We ran BLYP on ordered Si0.875Ge0.125 (Cm) and found that its ΔE_mix vs. P63/mmc Si and P63/mmc Ge is 11.23 meV per atom.